Simulation summary

Compound & System & Functional & Remark & ⁶⁷Zn Fermi contact coupling constant [MHz] & Principal ⁶⁷Zn HFCC (smallest in magnitude) [MHz] & Principal value of A(⁶⁷Zn) with the second-largest magnitude [MHz] & ⁶⁷Zn hyperfine tensor eigenvalue of greatest magnitude [MHz] \\
\hline
amorphous InGaZnO4 & Zn atom (neighbours O at 1.90, 1.96 and 2.02 Å; nearest metal In at 3.03 Å; 1.89 Å from the defect) at an O vacancy (charge +1; the missing O was bonded to 2 In and 2 Zn; nearest metals Zn at 1.9 Å, In at 2.1 Å, In at 2.4 Å, Ga at 3.0 Å and Zn at 3.4 Å) & HSE06 on r²SCAN geometries & not checked against measurements; a learned potential made the glass; it may ionize in a larger cell; the isotropic part lacks core polarization; this form is never the stable one in HSE06 & 197 & 188 & 189 & 213 \\
amorphous Ga-Zn oxide (Ga:Zn = 1:5) & Zn atom (neighbours O at 1.96, 1.99, 2.13 and 2.22 Å; H at 1.86 Å; nearest metal Zn at 2.77 Å; 1.86 Å from the defect) at an O vacancy holding one H (charge 0; as H on metal; the missing O was bonded to 4 Zn; nearest metals Zn at 1.9 Å, Zn at 1.9 Å, Zn at 1.9 Å, Zn at 2.7 Å and Zn at 2.9 Å) & r2SCAN & not checked against measurements; a learned potential made the glass; it may ionize in a larger cell; the isotropic part lacks core polarization; this form is never the stable one in HSE06 & 32.7 & 30.5 & 31.4 & 36.2 \\